We ran DD-PBE0 on N on O's site in amorphous In-Zn oxide (In:Zn = 1:3) (at an O site originally bonded to Zn at 1.92 Å, Zn at 1.96 Å, Zn at 1.99 Å, Zn at 2.02 Å, Fermi level at the conduction band minimum, against ½N2 and ½O2) (remark: a learned potential made the glass; not checked against measurements, and a related check on crystals missed; one site in one model) and found that its energy of formation for charge state +1 is 5.11 eV and its energy of formation for charge state -1 is 4.11 eV.
We ran r2SCAN+rVV10 on WCl<sub>5</sub> adsorbate on the clean (0001) surface of ruthenium (associative (non-dissociative) adsorption at 0.99 nm⁻²) (remark: at best metastable, as a reacted form is lower in r2SCAN+rVV10) and found that its adsorption-induced deformation energy of the surface is 0.36 eV, its ΔE<sub>def</sub> of the adsorbate is 2.47 eV, its ΔE<sub>int</sub> of the deformed adsorbate and slab is -8.16 eV, its adsorption energy contribution from nonlocal vdW correlation is -0.98 eV, its ΔZPVE upon adsorption is 0.02 eV and its largest harmonic wavenumber of the adsorbed species is 340 1/cm.
When a C dopant on a Si site in β-Si<sub>3</sub>N<sub>4</sub> is calculated with r2SCAN meta-GGA, the shortest C–N separation, defect charge -2 is 1.50 Å and the C off-site displacement, q = -2 is 0.91 Å.
We ran B2GP-PLYP-D3(BJ)//ωB97X-D3(BJ) on the gas-phase dissociative electron attachment e⁻ + ZrCpMe3 → ZrCpMe2 + CH3⁻ (remark: not checked against measurements) and found that its thermochemical onset at 0 K is 3.12 eV.
When 1/6[11-2](111) slip in Rh (Fm-3m, cubic) is calculated with LDA on r2SCAN geometries (remark: not checked against measurements), the γ<sub>us</sub> (normal relaxation only) is 551 mJ/m² and the generalized stacking fault energy (GSFE) at the end of the slip path, relaxed only normal to the fault plane is 234 mJ/m².
We ran r2SCAN+rVV10 on rev-vdW-DF2 geometries on an ordered monolayer of the silanetriol C12H28O3Si (O-H* + R-Si(OH)3 → O-Si(OH)2R* + H2O, R = dodecyl) on (0001)-oriented alpha-quartz SiO<sub>2</sub> substrate with 9.7 geminal surface hydroxyls per nm² (remark: not checked against measurements; the silanes aren't cross-linked; a small difference, which magnifies errors; at one density or more, includes a rearrangement of the surface) and found that its differential reaction energy per molecule from 3.25 to 4.87 molecules/nm² (negative = favorable) is -2.1 eV.
When the reaction Zn* + Hhfac(g) → Zn(hfac)* + H* (on O) at a top Zn atom (originally bonded to 3 O) on clean w-ZnO(10-10) (1.34 nm² surface cell) is calculated with RPBE//r2SCAN+rVV10 (remark: not checked against measurements), the reaction energy ΔE for taking up the ligand is -1.02 eV.
When Sb_As at the (111) CTB in GaAs (F-43m, cubic) (rotation twin, q = 0) is calculated with r2SCAN (VASP), the QTAIM charge of Sb in the site adjacent to the fault plane is -0.4 e, the d<sub>min</sub>(Sb–Ga) at the site closest to the fault plane is 2.590 Å, the Sb off-site displacement (site nearest the fault plane) is 0.00 Å, the net atomic charge of Sb from Bader analysis, far from the fault is -0.4 e, the distance from Sb to its nearest Ga neighbor in the bulk-like region far from the fault is 2.588 Å and the off-center displacement of Sb far from the fault is 0.00 Å.
We ran transition-state theory on r2SCAN+rVV10 on the reaction H2 → H* + H* on TiN(111) covered by a complete O layer continuing the N sublattice, with H on one third of the O atoms (surface cell area 0.93 nm², p = 10 Pa) (remark: this method missed its lab check on barriers; with estimated vibrations) and found that its log10 of the prefactor of the reaction from the adsorbed state in s⁻¹ at 250 °C is 11.4 and its log10 of the rate constant from the adsorbed state in s⁻¹ at 250 °C is -15.1.
When the gas-phase reaction InH2(NEt2) → InH3 + EtN=CHMe is calculated with ωB97M-V//PBE0-D3(BJ) in PySCF (remark: not checked against measurements), the 298 K reaction enthalpy is 86.7 kJ mol⁻¹.
We ran DFT-LDA on wurtzite GaN with Sc on 29.2% of the cation sites (stress-free, one quasi-random Ga34Sc14N48 cell) and found that its cell parameter a is 3.253 Å and its lattice constant c is 5.149 Å.
We ran HSE06 on r2SCAN+rVV10 geometries on antipolar orthorhombic (Pbca) HfO2 with Gd on 6.25% of the cation sites, Sc on 6.25% of the cation sites and compensating vacancies on 3.12% of the O sites (stress-free, one quasi-random Hf28Gd2Sc2O62 cell) (remark: not checked against measurements; 4f levels left out) and found that its HOMO energy relative to the polar Pca2_1 phase, anion-aligned is -0.11 eV and its conduction band edge relative to that of the polar Pca21 phase, with levels aligned at the anions is 0.34 eV.
When the etch reaction ScF3(s) + 2 HI(g) → ScFI2(g) + 2 HF(g) of ScF<sub>3</sub> (bulk) (Pm-3m) is calculated with HSE06-D3(BJ)//r2SCAN+rVV10 (remark: only r2SCAN+rVV10 has a lab check's verdict), the overall reaction energy, normalised to the number of atoms removed is 3.91 eV.
When the reaction Nb(N(CH3)2)5(g) + 2 SiH4(g) → NbSi2(s) + 5 CH3NCH2(g) + 13/2 H2(g) is calculated with ωB97M-V with measured sublimation enthalpies and rev-vdW-DF2's formation energy of the solid (remark: this method missed its lab check), the ΔH(298 K) of reaction is 3.10 eV.
We ran scalar-relativistic CCSD(T) on a neutral Zr atom interacting with a neutral Au atom in vacuum (lowest-energy state found, with respect to the isolated atoms) (remark: not checked against measurements) and found that its two-body interaction energy at 0.35 Å separation is 10639.1 eV, its two-body interaction energy at 0.8 Å separation is 685.2 eV, its two-body interaction energy at 0.9 Å separation is 413.1 eV, its two-body interaction energy at 1 Å separation is 253.8 eV, its two-body interaction energy at 1.1 Å separation is 158.6 eV and its two-body interaction energy at 1.2 Å separation is 100.5 eV.
When bond scission in adsorbed SiBrI yielding SiBr* + I* on the Si/Ti-terminated (131) plane of the C54 polymorph of TiSi<sub>2</sub> (Miller indices for a < b < c) is calculated with harmonic transition-state theory on RPBE//rev-vdW-DF2 (remark: a lower path, on which other bonds change too, may exist; the barrier may be far too high, as the path may not begin at the reactant's lowest pose; the path may not begin at the reactant's pose), the log10 of the reverse rate coefficient in s⁻¹ per surface site at 300 °C, for unit coverages of the reacting species is 7.0.
When (ethylcyclopentadienyl)(pyrrolyl)ruthenium adsorbed on bare Mo(110) (1.12 nm² cell) is calculated with r2SCAN+rVV10 (remark: the adsorbed molecule has a nearly broken bond), the μ<sub>cell</sub>(after adsorption) − μ<sub>cell</sub>(before adsorption), positive for the positive end outward is 0.71 e Å, the adsorption-induced work function change is -1.19 eV, the vibrational zero-point term in the adsorption energy is -0.22 eV and the ΔS<sub>ads</sub>^harm at 250 °C, 1 bar is -195 J/(mol K).
We ran r2SCAN+rVV10 on wurtzite AlN with 16.7% Li and 16.7% Ta on the cation sublattice (zero stress, one Al<sub>32</sub>Li<sub>8</sub>Ta<sub>8</sub>N<sub>48</sub> special quasirandom structure (SQS)) and found that its ρ is 4.835 g cm⁻³, its effective IR-active phonon frequency for E ⊥ c is 581 1/cm and its effective IR-active phonon frequency for E ∥ c is 367 1/cm.
When B adatom on a freestanding 2H-WSe<sub>2</sub> monolayer is calculated with HSE06 hybrid DFT (remark: a further charge may be stable; a charge is only barely stable), the maximum stable defect charge q<sub>max</sub> is 1 e and the minimum stable charge state is -1 e.
We ran RPBE on rescaled r2SCAN geometries (VASP) on interstitial C atom at an intrinsic stacking fault (ISF) on (111) in Au (Fm-3m, cubic) (remark: not checked against measurements) and found that its E<sub>seg</sub> at the most favorable fault site, negative for attraction to the fault is -0.161 eV.
We ran a collision-limit estimate on ωB97M(2)//PBE0-D3(BJ) on the gas-phase reaction BiMe2I → BiMe2 + I (remark: not checked against measurements) and found that its log10 k<sub>∞</sub> (s⁻¹), upper bound, 200 °C is -8.5, its log10 k<sub>∞</sub> (s⁻¹), upper bound, 300 °C is -4.2 and its log10 k<sub>∞</sub> (s⁻¹), upper bound, 400 °C is -1.2.
We ran RPBE//rev-vdW-DF2 on the (111) surface of TiSi (Pnma) (outer planes as cut: Ti/Si/Ti/Ti at depths of 0.0/0.1/0.4/0.7 Å, axes: 6.5 × 3.6 × 5.0 Å) (remark: not checked against measurements) and found that its surface energy per unit area (at mid-range chemical potentials) is 2.03 J m-2.
We ran rev-vdW-DF2//r2SCAN+rVV10 on the etch step *TiCl + HCl(g) → *TiCl-Cl + H (on 1 O) (HCl splitting its H-Cl bond; once the site has reacted with 1 HCl) on pristine (101) facet of anatase TiO<sub>2</sub> (1.16 nm² surface cell) (remark: not checked against measurements) and found that its binding energy of the reactant on the surface before reaction (negative if bound) is -0.62 eV.
We ran HSE06 (partly with r2SCAN force constants) + T-matrix and Boltzmann transport on In on Be's site in wurtzite BeO (P63mc) (charge -1, no free-carrier scattering, 1e20 defects/cm³) (remark: the same calculation in r2SCAN missed its lab check on dopants that give free carriers; from a small supercell, whose images affect the defect strongly) and found that its mean rate of pure mass-difference scattering of phonons by defects at 3 THz is 19 ns⁻¹, its mean rate of pure mass-difference scattering of phonons by defects at 4 THz is 260 ns⁻¹, its mean rate of pure mass-difference scattering of phonons by defects at 6 THz is 160 ns⁻¹, its mean rate of pure mass-difference scattering of phonons by defects at 8 THz is 62 ns⁻¹, its mean rate of pure mass-difference scattering of phonons by defects at 12 THz is 49 ns⁻¹ and its mean rate of pure mass-difference scattering of phonons by defects at 16 THz is 69 ns⁻¹.
We ran r2SCAN-D4/SMD//B3LYP-D4 on the cleavage of the Sn–O bond in the tin-oxo resist model cluster Sn(CH<sub>3</sub>)(OH)<sub>2</sub>-OSn(OH)<sub>2</sub>CH<sub>3</sub> by aqueous H<sub>3</sub>PO<sub>4</sub> (plus 3 explicit H2O, etchant conc. 1 M, route beginning with attachment of the incoming group to the metal) (remark: this method missed its lab check; the change with temperature is unreliable; the metal has fewer neighbors than in many solids, so may react far more easily than its film; the metal may hold too few waters; ωB97M-V's barriers on metals are below measured ones; forms with a further bridge, which can be much lower, were left out) and found that its log10 k (Eyring, per bond, k in s⁻¹, 80 °C, 1 M etchant) is 9.3 and its log10 k (Eyring, per bond, k in s⁻¹, 160 °C, 1 M etchant) is 9.8.
We ran r2SCAN+rVV10 with HSE06 band edges on a Br dopant on an O site in α-SnO (atoms exchanged with reservoirs of the pure elements) (remark: an unsure finite-size correction; not converged with the cell's size; not checked against measurements) and found that its midgap formation energy is 4.49 eV and its defect charge state q (E<sub>F</sub> at midgap) is 1 e.
When a Hf atom (bonded to 7 O at 2.02 to 2.28 Å; 6.4 Å into the orthorhombic Hf0.5Zr0.5O2 from the interface) in a stack of Hf<sub>0.5</sub>Zr<sub>0.5</sub>O<sub>2</sub> (orthorhombic, (100) orientation) on Al<sub>2</sub>O<sub>3</sub> (amorphous) is calculated with HSE06 ΔSCF (remark: atoms' shifts narrowly missed their lab check; one small model of the interface; the alloy is an ordered stand-in; the frozen core made Hf's shifts 21% too large in test molecules), the Hf 4f core-level shift relative to the mean binding energy inside orthorhombic Hf<sub>0.5</sub>Zr<sub>0.5</sub>O<sub>2</sub> is -0.07 eV.
We ran DD-r2SCAN on H at an interstitial site adjacent to a substitutional Pt impurity in diamond cubic Si (Fd-3m, cubic) (overall spin moment 1 μB when the defect charge is 0, 0 μB when it is -1) (remark: the spin is unsure; such values missed their lab check) and found that its free-to-bound emission linewidth at 0 K (electron capture in charge state 0) is 0.10 eV and its PL band width W(0 K) for hole capture by the -1 state is 0.11 eV.
We ran r2SCAN meta-GGA on w-Al<sub>0.67</sub>Sc<sub>0.33</sub>N with 2.08% P on the anion sublattice (zero stress, one Al<sub>32</sub>Sc<sub>16</sub>PN<sub>47</sub> special quasirandom structure (SQS)) and found that its open-circuit longitudinal sound velocity along the c axis is 8.86 km s⁻¹.
We ran scalar-relativistic PBE0 on a neutral Ca atom interacting with a neutral Pb atom in vacuum (lowest-energy state found, with respect to the isolated atoms) (remark: not checked against measurements; lacks spin-orbit coupling, which matters here) and found that its two-body interaction energy at 1.6 Å separation is 20.67 eV, its two-body interaction energy at 1.8 Å separation is 10.07 eV, its two-body interaction energy at 2 Å separation is 4.848 eV, its two-body interaction energy at 2.2 Å separation is 2.037 eV, its two-body interaction energy at 2.4 Å separation is 0.190 eV and its two-body interaction energy at 2.6 Å separation is -0.763 eV.
We ran binary-encounter-Bethe (BEB) theory on Hartree-Fock orbitals with an ωB97M-V threshold on gaseous NCO (name: the neutral radical of the isocyanato ligand) (remark: not checked against measurements) and found that its total ionisation cross section σ<sub>ion</sub> for 12 eV electrons is 0.000211 Å², its total ionisation cross section σ<sub>ion</sub> for 15 eV electrons is 0.138 Å², its total ionisation cross section σ<sub>ion</sub> for 20 eV electrons is 0.674 Å², its total ionisation cross section σ<sub>ion</sub> for 30 eV electrons is 1.94 Å², its total ionisation cross section σ<sub>ion</sub> for 50 eV electrons is 3.25 Å² and its total ionisation cross section σ<sub>ion</sub> for 70 eV electrons is 3.75 Å².
We ran r2SCAN meta-GGA on an O vacancy with added 2 F near the interface of amorphous SiO2 on amorphous InGaZnO4 (model 2) (2.3 Å into the amorphous InGaZnO4 from interface 1) (remark: one site in one model; the defect moves or rebonds away from this site; an unsure charge correction; a lower structure may be missing; not checked against measurements) and found that its passivation reaction energy referenced to F<sub>2</sub> molecules, with the Fermi level at mid-gap of amorphous InGaZnO<sub>4</sub> (negative = exothermic) is -5.56 eV and its passivation reaction energy ΔE (reactants 2 HF, product H<sub>2</sub>, negative if exothermic), E<sub>F</sub> at amorphous InGaZnO<sub>4</sub> midgap is 0.08 eV.